Simulation summary

When Ba3BiO (space group R-3m) is calculated with PBEsol, the density of states within about 0.4 eV of the Fermi level is 0.507 states/eV per atom.

When TiAu3Zn2 (space group P4/mmm) is calculated with HSE06, the density of states within about 0.2 eV of the Fermi level is 0.339 states/eV per atom, the spin polarisation near the Fermi level is 3.41 % and the largest spin moment on one atom is 1.012 μB.

When AlCo2Si (space group #225) is calculated with LDA, the density of states within about 0.2 eV of the Fermi level is 0.605 states/eV per atom, the mean Fermi velocity is 3.424 10⁵ m/s, the spin polarisation near the Fermi level is 0.96 % and the largest spin moment on one atom is 0.452 μB.

When a neutral native Pb interstitial (Pb(i)) in Ca2O6PbZr (space group #146) (40-atom cell) is calculated with HSE06, the largest shift of a host atom is 0.788 Å.